1. gaseous GeH2Me, name: dihydrido(methyl)germanium: binary-encounter-Bethe (BEB) theory on Hartree-Fock orbitals with an ωB97M-V threshold (remark: not checked against measurements) σ_max (total electron-impact ionization) 7.53 Å², position of the maximum in the electron ionisation cross-section 62 eV
2. amorphous InGa3Zn2O8 capped with amorphous Al2O3, Al atom (bonded to 6 O at 1.86 to 2.07 Å; 4.0 Å into the amorphous Al2O3 from the interface) in a stack: r2SCAN ΔSCF on HSE06 geometries (remark: atoms' shifts narrowly missed their lab check; one small model of the interface; the frozen core made Al's shifts 12% off in test molecules) ΔEB(Al 2p) referenced to the average line position inside the a-Al2O3 layer 0.09 eV
3. layered hexagonal (held flat) Al0.75Sc0.25N with In on 16.7% of the cation sites, stress-free, one quasi-random Al28Sc12In8N48 cell: r2SCAN+rVV10 effective coordination number around N 4.4, mean N bond length 2.031 Å
4. amorphous InGaZnO4 with 6.9 OH per nm², surface Ga atom (bonded to 4 O, and to N of the adsorbate; 0.6 Å below the adsorbate-free surface's top heavy atom) beside intact adsorbed Ta(NMe2)5, coverage 0.86 per nm²: HSE06 ΔSCF on r2SCAN+rVV10 geometries (remark: its lab check passed, but had no case like this; one small patch, and a learned potential made the glass; the surface is metastable, as it has a lower form; at best metastable, as a reacted form is lower) Ga 2p3/2 relative binding energy (substrate line set to zero) 0.17 eV
5. amorphous 5:1:6 indium-gallium-zinc oxide, In atom (bonded to 4 O; 3.24 Å from the defect) at interstitial H (charge +1; as a hydroxyl; nearest metals Zn at 2.6 Å, In at 2.7 Å, In at 2.7 Å, In at 2.9 Å and Zn at 2.9 Å): LAK on r2SCAN geometries (remark: such values missed their lab check, which had only other elements; a learned potential made the glass) indium-115 quadrupolar coupling C_Q 284 MHz
6. amorphous In-Ga oxide (In:Ga = 3:1), O atom (bonded to 3 In; 2.68 Å from the defect) at an O vacancy (charge 0; the missing O was bonded to 3 In and 1 Ga; nearest metals Ga at 1.6 Å, In at 1.9 Å, In at 2.4 Å, In at 2.5 Å and In at 3.7 Å): DFT-r2SCAN (remark: such values missed their lab check; a learned potential made the glass) C_Q (e²qQ/h) of ¹⁷O 3.31 MHz, electric-field-gradient (EFG) asymmetry η 0.84
7. La/F co-substituted rutile TiO2 (1 Ti-site La and 1 O-site F per 16 f.u.), most stable ordering identified (Cm), optimized at zero stress: DFT-PBEsol (remark: not checked against measurements; the rutile cell is partly reconstructed; the rutile cell can't hold a distortion that may lower it) lowest optical phonon frequency ω(Γ) for the 48-atom cell with no LO-TO correction 40 1/cm, highest optic-mode wavenumber at the Brillouin-zone centre (cell of 48 atoms, LO–TO splitting omitted) 811 1/cm
8. adsorbate reaction BCl* + H* ⟶ HCl* + B* on the (110) surface of tungsten: optB88-vdW//rev-vdW-DF2 (remark: the same calculation in rev-vdW-DF2 missed its lab check; the path may rise further; only an estimate, as no saddle converged; the top lies below the separated reactants or products) Ea relative to separately adsorbed reactants 0.22 eV
9. amorphous Ga-Zn-O with Ga:Zn = 1:5, Zn atom (bonded to 4 O; to 3 O without the defect; 2.71 Å from the defect) at an O vacancy holding one H (charge -1; as H on metal; the missing O was bonded to 1 Ga and 2 Zn; nearest metals Zn at 1.8 Å, Zn at 2.1 Å, Zn at 2.7 Å, Zn at 2.7 Å and Ga at 2.9 Å): DFT-r2SCAN (remark: such values missed their lab check; a learned potential made the glass; metals trap two of the electrons, and in HSE06 such forms are almost never as stable as charge +1) electric quadrupole interaction constant C_Q(⁶⁷Zn) 29.7 MHz, electric-field-gradient (EFG) asymmetry η 0.65
10. amorphous 1:1:2 indium-gallium-zinc oxide, O atom (bonded to 1 Ga and 2 Zn at 1.81 to 1.93 Å), quenched, defect-free, sample ID 6: r2SCAN with semicore states (remark: such values missed their lab check; a learned potential made the glass) C_Q (e²qQ/h) of ¹⁷O 4.35 MHz
11. amorphous Si3N4 with 4.3 NH2/nm² and 4.3 NH/nm², band of the antisymmetric N-H stretch of NH2 bonded to Si (the lower in wavenumber of 2 such; 2 modes per cell), 1.2 nm² surface cell: r2SCAN+rVV10 (remark: not checked against measurements; one small patch, and a learned potential made the glass) per-cell infrared absorption intensity for light polarized normal to the surface 3.2 km/mol
12. thermal ALD cycle Mo(C6H6)2/purge/O2/purge/H2/purge for Mo growth on Mo(110), doses: 10 Pa for 2 s then 100 Pa for 10 s then 100 Pa for 10 s, with 5 s purges: a mean-field microkinetic model on rev-vdW-DF2 (worse than guessing on published processes) (remark: this model missed its lab check; the model has no sink for the precursor's carbon, so any that stays limits growth; saturation is unsure, as dense layers rebuild the surface; unlimited, CVD-like growth from an endless supply of gas, with solid MoC favoured) net growth per cycle of molybdenum at a deposition temperature of 300 °C 280 atoms/nm²
13. the reaction cyclo[CH2CH2CH2CHCH]* → cyclo[CH2CH2CHCHCH]* + H* on Mo/Si-terminated tetragonal MoSi2(110): harmonic transition-state theory on optB88-vdW//rev-vdW-DF2 (remark: the same calculation in rev-vdW-DF2 missed its lab check on barriers) log10(kf/s⁻¹) at 200 °C 6.7, log10(kf/s⁻¹) at 300 °C 7.8, log10(kf/s⁻¹) at 400 °C 8.6, log10 kb (s⁻¹ per site, unit coverages) at 300 °C 8.0, log10 of the fraction of gas-phase collisions with the surface that lead to reaction at 300 °C -0.8
14. the reaction CH2CHCH2* + O* → CH2CCH2* + OH* on Ir(211): optB88-vdW//rev-vdW-DF2 (remark: not checked against measurements) surface reaction energy ΔE, each adsorbate in its own cell 0.46 eV
15. glassy In2O3, O atom (bonded to 4 In at 2.14 to 2.30 Å), quenched, defect-free, sample ID 1: r2SCAN with semicore states (remark: such values missed their lab check; a learned potential made the glass) C_Q (e²qQ/h) of ¹⁷O 1.01 MHz
16. dissociation of MoO2(NH3)Br* into MoO2Br* and NH3* on Mo/N-terminated β-Mo2N(001): RPBE//rev-vdW-DF2 (remark: this method puts whole depositions too far uphill; the program warned about an electronic state) surface reaction energy ΔE, each adsorbate in its own cell -0.04 eV
17. gaseous RuH2Cl, name: chlorodihydridoruthenium: PBE0-D3(BJ)//ωB97X-D3(BJ) (remark: not checked against measurements; a species has a lower, rearranged form) ionization energy without geometry relaxation 8.70 eV, vertical EA 1.35 eV, EA_ad 2.28 eV
18. gas-phase reaction P(NEt2)3 + NH3 → P(NH2)(NEt2)2 + HNEt2: r2SCAN-D4//PBE0-D3(BJ) (remark: not checked against measurements; the barrier from the reactants' complex may be much higher) one-step activation enthalpy at 298 K relative to the separated reactants 193.4 kJ mol⁻¹
19. low quartz (SiO2), complex formed by a B-for-Si substitution and a Zr-for-Si substitution, charge state -1: DFT-r2SCAN Bader partial charge q on one oxygen atom lying 4.2 Å from the defect center -1.62 e, Bader partial charge q on one silicon atom lying 4.7 Å from the defect center 3.22 e
20. layered hexagonal (held flat) Al0.75Sc0.25N with Si on 12.5% of the cation sites and compensating vacancies on 4.17% of the cation sites, stress-free, one quasi-random Al28Sc12Si6N48 cell: HSE06 on r2SCAN+rVV10 geometries (remark: not checked against measurements) energy above the wurtzite phase 161.2 meV per formula unit
21. beta-Ga2O3, Te-for-O substitution, 3-coordinate O site, mean O–Ga bond length 1.91 Å, spin-only moments 1 μB (charge +5) and 0 μB (charge +4): DFT-r2SCAN (remark: it has rearranged away from the named sites; one charge is never the lowest (negative U); the same atoms are lower as another defect; an unsure charge correction; the host also self-traps holes; such barriers missed their lab check, and real ones can be far lower) classical hole capture barrier at charge +4 from the configuration coordinate diagram 0.16 eV, Marcus barrier for hole capture in charge state +4 0.16 eV
22. H2O adsorbed on aminated monoclinic HfO2(001), with 3.8 bridging NH2 and 3.8 bridging OH per nm², coverage 0.95 per nm², reacted: split into OH (on Hf) and H (on N), 1 O-H bond opened: rev-vdW-DF2//r2SCAN+rVV10 (remark: not checked against measurements; the surface is metastable, as it has a lower form; other products may be lower) reaction energy for chemisorption from the gas, with reaction at the surface (negative = exothermic) -1.43 eV
23. the gas-phase reaction MoCl5 + Si(NH2)3 → MoCl4 + SiCl(NH2)3, second reactant: a molecular model of a K centre, which is a threefold Si with an unpaired electron; surface modeled: silicon nitride: ωB97X-D3(BJ) (remark: the pair has a much lower bound form, so the molecule may stay on the site instead) ΔrS(298 K, 1 bar) -14.1 J/(mol K), ΣZPE(products) − ΣZPE(reactants) 4.3 kJ mol⁻¹
24. P substituting for W at the coincidence interface of tetragonal WSi2(110) with Ti-terminated TiN(111), one solute atom per 0.71 nm², matched at 4:9 surface cells, rotated by 0.2°, TiN strained by 1.2% and 0.4%: DFT-PBEsol (remark: the same calculation in r2SCAN missed its lab check; an idealized interface, with no sites tried inside the TiN; the conductor would break within itself first) Rice-Wang strengthening energy per solute atom (positive = strengthening, negative = embrittling), solute remaining on the TiN surface -2.41 eV